Calculated properties

formula & symmetry & system & functional & remark & result \\
\hline
rhombohedral perovskite lanthanum aluminium oxide & - & defect pair of a strontium-on-lanthanum substitution and a hafnium-on-aluminum substitution, ground-state configuration in each charge state & HSE & rough, as the host's stress is far from linear; not checked against measurements & relaxation volume in charge state +1 with the Fermi level at the valence band maximum 16.6 Å^3; relaxation volume in charge state +1 with the Fermi level at the conduction band minimum 15.1 Å^3 \\
alpha-beryllium monoxide & - & defect pair of a beryllium monovacancy and a lithium-on-beryllium substitution, at the energy minimum of the migration path & GGA-PBEsol & the pair may not be bound; a rival form or path lies close; not checked against measurements & relaxation volume in charge state -3 with the Fermi level at the valence band maximum 11.6 Å^3; relaxation volume in charge state -3 with the Fermi level at the conduction band minimum -11.5 Å^3 \\
titanium(IV) carbide & Fm$\bar{3}$m, No. 225 & He bound to the C vacancy, 6 Ti and 12 C around the helium atom & r²SCAN & rough, from a coarse k-mesh & V$_{rel}$ 4.1 Å^3 \\
rutile tin(IV) oxide & - & defect pair of a tin monovacancy and a niobium-on-tin substitution, at the energy minimum of the migration path & GGA-PBEsol & not checked against measurements & relaxation volume in charge state -3 with the Fermi level at the valence band maximum 7.2 Å^3; relaxation volume in charge state -3 with the Fermi level at the conduction band minimum -18.6 Å^3 \\
zinc-blende boron monoarsenide & - & defect pair of an interstitial hydrogen atom and a beryllium-on-boron substitution, ground-state configuration in each charge state & HSE & the pair may not be bound; not checked against measurements & relaxation volume in charge state -2 with the Fermi level at the valence band maximum 11.8 Å^3; relaxation volume in charge state -2 with the Fermi level at the conduction band minimum 14.0 Å^3; minimum dE_f/dε over defect orientations for biaxial tensile strain in the (001) plane, q = -2, E$_F$ at the VBM -167 meV/%; (dE_f/dε_∥)_max over orientations, (001) biaxial strain, tension positive, q = -2, E$_F$ = E$_{VBM}$ -158 meV/%; minimum ∂E$_{form}$/∂ε over orientations, uniaxial tension along [110] with lateral relaxation, charge state -2, Fermi level at E$_v$ -110 meV/%; maximum strain derivative of the defect formation energy over orientations, uniaxial tension along [110], charge state -2, Fermi level at the VBM -53 meV/% \\
wolfram & Im$\bar{3}$m, No. 229 & defect pair of a lattice vacancy and gold on a lattice site, at the energy minimum of the migration path & r²SCAN & the same calculation in PBEsol missed its lab check & V$_{rel}$ -5.0 Å^3 \\
monoclinic ZrO2 & P21/c & Mg on Zr's site next to Ta on Zr's site, in its lowest form at each charge & HSE & not checked against measurements & relaxation volume in charge state -1 with the Fermi level at the valence band maximum -3.9 Å^3; relaxation volume in charge state -1 with the Fermi level at the conduction band minimum -3.3 Å^3; linear strain dependence of the formation energy under in-plane biaxial tension on (001), defect charge -1, Fermi level pinned at the valence band edge 66 meV/%; dE_f/dε (uniaxial stress ∥ [100], tensile ε > 0, q = -1, E$_F$ = E$_{VBM}$) -10 meV/% \\
elemental ruthenium & P6$_3$/mmc, No. 194 & interstitial argon atom, most favorable position, Ar 4-fold coordinated by Ru & r²SCAN & rough, from a coarse k-mesh & V$_{rel}$ 23.3 Å^3 \\
zinc-blende gallium monophosphide & - & interstitial calcium atom, at the energy minimum of the migration path & GGA-PBEsol & not checked against measurements & relaxation volume in charge state +2 with the Fermi level at the valence band maximum 26.3 Å^3; relaxation volume in charge state +2 with the Fermi level at the conduction band minimum 19.6 Å^3 \\
HfC & Fm-3m & Hf migration by the vacancy mechanism, self-diffusion & r²SCAN & - & ground-state relaxation volume 1.9 Å^3; saddle-point relaxation volume 5.8 Å^3 \\
sinoite (disilicon dinitride oxide) & - & interstitial silver atom, at the energy minimum of the migration path & r²SCAN & not checked against measurements & relaxation volume in charge state +1 with the Fermi level at the valence band maximum 1.4 Å^3; relaxation volume in charge state +1 with the Fermi level at the conduction band minimum 12.0 Å^3 \\
sphalerite-type cadmium(II) telluride & - & interstitial fluorine atom, at the energy minimum of the migration path & HSE & not checked against measurements & relaxation volume in charge state -1 with the Fermi level at the valence band maximum -1.4 Å^3; relaxation volume in charge state -1 with the Fermi level at the conduction band minimum -15.2 Å^3 \\
titanium diboride & P6/mmm, No. 191 & Cl bound to the Ti vacancy, 6 B and 2 Ti around the chlorine atom & r²SCAN & rough, from a coarse k-mesh & V$_{rel}$ 7.7 Å^3 \\
tungsten monocarbide & P$\bar{6}$m2, No. 187 & S bound to the C vacancy, 6 W and 8 C around the sulfur atom & r²SCAN & rough, from a coarse k-mesh & V$_{rel}$ 7.4 Å^3 \\
corundum (aluminum(III) oxide) & - & defect pair of a nitrogen-on-oxygen substitution and a chlorine-on-oxygen substitution, ground-state configuration in each charge state & DD-r2SCAN & not checked against measurements & relaxation volume in charge state +2 with the Fermi level at the valence band maximum 14.2 Å^3; relaxation volume in charge state +2 with the Fermi level at the conduction band minimum 30.3 Å^3; linear strain dependence of the formation energy under in-plane biaxial tension on (001), defect charge +2, Fermi level pinned at the valence band edge -260 meV/%; minimum ∂E$_{form}$/∂ε over orientations, uniaxial tension along [100] with lateral relaxation, charge state +2, Fermi level at E$_v$ -120 meV/%; maximum strain derivative of the defect formation energy over orientations, uniaxial tension along [100], charge state +2, Fermi level at the VBM -58 meV/% \\
cubic scandium sesquioxide & - & interstitial tin atom, at the energy minimum of the migration path & HSE & a rival form or path lies close; not checked against measurements & relaxation volume in charge state +4 with the Fermi level at the valence band maximum 15.7 Å^3; relaxation volume in charge state +4 with the Fermi level at the conduction band minimum 20.9 Å^3 \\